Compound & Symmetry & Functional & Result \\
\hline
C$_{12}$H$_{17}$NO$_{4}$ & P$\bar{1}$ & r²SCAN+rVV10 & C 2p electron count per atom (filled states) 2.9; DOS-weighted average of E − E$_{VBM}$ over occupied C 2p states -4.54 eV; H 1s electron count per atom (filled states) 0.7; DOS-weighted average of E − E$_{VBM}$ over occupied H 1s states -4.90 eV; O 2p electron count per atom (filled states) 4.5; DOS-weighted average of E − E$_{VBM}$ over occupied O 2p states -3.64 eV \\
Au$_{2}$Be$_{2}$Cu$_{3}$ & C2/m & r2SCAN & Cu 3d electron count per atom (filled states) 9.7; DOS-weighted average of E − E$_{F}$ over occupied Cu 3d states -3.26 eV; Au 5d electron count per atom (filled states) 9.6; DOS-weighted average of E − E$_{F}$ over occupied Au 5d states -5.45 eV \\
CuPd$_{4}$Zn$_{5}$ & P4/mmm & r2SCAN & Pd 4d electron count per atom (filled states) 9.6; DOS-weighted average of E − E$_{F}$ over occupied Pd 4d states -3.37 eV; Cu 3d electron count per atom (filled states) 9.8; DOS-weighted average of E − E$_{F}$ over occupied Cu 3d states -3.43 eV; Zn 3d electron count per atom (filled states) 10; DOS-weighted average of E − E$_{F}$ over occupied Zn 3d states -7.57 eV \\
NpO2 & Fm-3m & r²SCAN+U & Np 6d electron count per atom (filled states) 1.3; DOS-weighted average of E − E$_{VBM}$ over occupied Np 6d states -4.22 eV; Np 5f electron count per atom (filled states) 3.7; DOS-weighted average of E − E$_{VBM}$ over occupied Np 5f states -0.97 eV; O 2p electron count per atom (filled states) 4.7; DOS-weighted average of E − E$_{VBM}$ over occupied O 2p states -3.27 eV \\
B$_{8}$Fe$_{3}$Nb$_{7}$ & P6/mmm & r2SCAN & Nb 4d electron count per atom (filled states) 4.2; DOS-weighted average of E − E$_{F}$ over occupied Nb 4d states -3.30 eV; Fe 3d electron count per atom (filled states) 6.6; DOS-weighted average of E − E$_{F}$ over occupied Fe 3d states -2.60 eV; B 2p electron count per atom (filled states) 2.5; DOS-weighted average of E − E$_{F}$ over occupied B 2p states -4.26 eV \\
Ag$_{4}$La$_{3}$Y & P4/mmm & r2SCAN & Ag 4d electron count per atom (filled states) 9.7; DOS-weighted average of E − E$_{F}$ over occupied Ag 4d states -5.09 eV \\
MgAgAs-type AuScSn & - & r2SCAN & Sc 3d electron count per atom (filled states) 1.8; DOS-weighted average of E − E$_{VBM}$ over occupied Sc 3d states -2.39 eV; Au 5d electron count per atom (filled states) 9.5; DOS-weighted average of E − E$_{VBM}$ over occupied Au 5d states -5.76 eV; Sn 5s electron count per atom (filled states) 1.5; DOS-weighted average of E − E$_{VBM}$ over occupied Sn 5s states -7.86 eV \\
AlB$_{3}$Ba$_{3}$O$_{9}$ & R$\bar{3}$ & r2SCAN & O 2p electron count per atom (filled states) 5.1; DOS-weighted average of E − E$_{VBM}$ over occupied O 2p states -2.49 eV \\
AlIrRhY$_{2}$ & Imm2 & r2SCAN & Y 4d electron count per atom (filled states) 2.0; DOS-weighted average of E − E$_{F}$ over occupied Y 4d states -2.62 eV; Rh 4d electron count per atom (filled states) 8.5; DOS-weighted average of E − E$_{F}$ over occupied Rh 4d states -2.63 eV; Ir 5d electron count per atom (filled states) 8.1; DOS-weighted average of E − E$_{F}$ over occupied Ir 5d states -2.82 eV \\
GaNiRh$_{2}$ & P4/mmm & r2SCAN & Ga 4p electron count per atom (filled states) 2.2; DOS-weighted average of E − E$_{F}$ over occupied Ga 4p states -4.16 eV \\
AlMgPt$_{6}$ & P4/mmm & r2SCAN & Pt 5d electron count per atom (filled states) 9.0; DOS-weighted average of E − E$_{F}$ over occupied Pt 5d states -3.46 eV; Al 3p electron count per atom (filled states) 2.1; DOS-weighted average of E − E$_{F}$ over occupied Al 3p states -5.04 eV \\
Cl$_{6}$Fr$_{2}$KY & Fm$\bar{3}$m & r²SCAN+rVV10 & K 3p electron count per atom (filled states) 6.0; DOS-weighted average of E − E$_{VBM}$ over occupied K 3p states -10.65 eV; Y 4d electron count per atom (filled states) 1.7; Cl 3p electron count per atom (filled states) 5.6; DOS-weighted average of E − E$_{VBM}$ over occupied Cl 3p states -0.85 eV \\
irarsite (AsIrS) & P2$_{1}$3 & r2SCAN & S 3p electron count per atom (filled states) 4.4; DOS-weighted average of E − E$_{VBM}$ over occupied S 3p states -4.26 eV \\
C4H4AgF4N2NbO & Cmce & r²SCAN+rVV10 & F 2p electron count per atom (filled states) 5.5; DOS-weighted average of E − E$_{VBM}$ over occupied F 2p states -4.88 eV \\
CsHgAuSe2 & Cmme & r²SCAN+rVV10 & Cs 5p electron count per atom (filled states) 6.0; DOS-weighted average of E − E$_{VBM}$ over occupied Cs 5p states -8.64 eV; Hg 5d electron count per atom (filled states) 10; DOS-weighted average of E − E$_{VBM}$ over occupied Hg 5d states -6.63 eV; Au 5d electron count per atom (filled states) 9.6; DOS-weighted average of E − E$_{VBM}$ over occupied Au 5d states -3.09 eV \\
La3Pt2Cu2Ge4 & Immm & r2SCAN & Cu 3d electron count per atom (filled states) 9.7; DOS-weighted average of E − E$_{F}$ over occupied Cu 3d states -3.36 eV; Ge 4s electron count per atom (filled states) 1.4; DOS-weighted average of E − E$_{F}$ over occupied Ge 4s states -8.90 eV; Ge 4p electron count per atom (filled states) 3.0; DOS-weighted average of E − E$_{F}$ over occupied Ge 4p states -2.95 eV \\
C$_{13}$H$_{15}$ClO & P$\bar{1}$ & r²SCAN+rVV10 & C 2p electron count per atom (filled states) 2.9; DOS-weighted average of E − E$_{VBM}$ over occupied C 2p states -4.58 eV; H 1s electron count per atom (filled states) 0.7; DOS-weighted average of E − E$_{VBM}$ over occupied H 1s states -5.39 eV; O 2p electron count per atom (filled states) 4.6; DOS-weighted average of E − E$_{VBM}$ over occupied O 2p states -3.03 eV \\
delta-thulium sesquisulfide & - & r2SCAN & Tm 5d electron count per atom (filled states) 1.8; S 3p electron count per atom (filled states) 4.7; DOS-weighted average of E − E$_{VBM}$ over occupied S 3p states -2.27 eV \\
GeNiS & Pca2$_{1}$ & r2SCAN & S 3p electron count per atom (filled states) 4.5; DOS-weighted average of E − E$_{VBM}$ over occupied S 3p states -4.05 eV \\
VPd6Cu2 & C2/m & r2SCAN & V 3d electron count per atom (filled states) 3.7; DOS-weighted average of E − E$_{F}$ over occupied V 3d states -2.30 eV; Pd 4d electron count per atom (filled states) 9.3; DOS-weighted average of E − E$_{F}$ over occupied Pd 4d states -2.93 eV; Cu 3d electron count per atom (filled states) 9.7; DOS-weighted average of E − E$_{F}$ over occupied Cu 3d states -2.39 eV \\
K$_{2}$P$_{2}$S$_{7}$Y & C2 & r²SCAN+rVV10 & K 3p electron count per atom (filled states) 6.0; DOS-weighted average of E − E$_{VBM}$ over occupied K 3p states -13.07 eV; Y 4d electron count per atom (filled states) 1.7; P 3p electron count per atom (filled states) 2.9; S 3p electron count per atom (filled states) 4.7; DOS-weighted average of E − E$_{VBM}$ over occupied S 3p states -2.21 eV \\
CrFeRb$_{2}$Se$_{4}$ & Fddd & r²SCAN+rVV10 & Rb 4p electron count per atom (filled states) 6.0; DOS-weighted average of E − E$_{VBM}$ over occupied Rb 4p states -11.07 eV; Fe 3d electron count per atom (filled states) 6.4; DOS-weighted average of E − E$_{VBM}$ over occupied Fe 3d states -3.35 eV; Cr 3d electron count per atom (filled states) 4.9; DOS-weighted average of E − E$_{VBM}$ over occupied Cr 3d states -2.26 eV \\
Al$_{2}$Cu$_{5}$Mg & I4$_{1}$/amd & r2SCAN & Cu 3d electron count per atom (filled states) 9.8; DOS-weighted average of E − E$_{F}$ over occupied Cu 3d states -3.60 eV; Al 3p electron count per atom (filled states) 3.1; DOS-weighted average of E − E$_{F}$ over occupied Al 3p states -3.68 eV \\
Ir$_{2}$RuTi$_{3}$ & P4/mmm & r2SCAN & Ti 3d electron count per atom (filled states) 2.8; DOS-weighted average of E − E$_{F}$ over occupied Ti 3d states -2.99 eV; Ru 4d electron count per atom (filled states) 7.4; DOS-weighted average of E − E$_{F}$ over occupied Ru 4d states -3.26 eV; Ir 5d electron count per atom (filled states) 8.0; DOS-weighted average of E − E$_{F}$ over occupied Ir 5d states -3.78 eV \\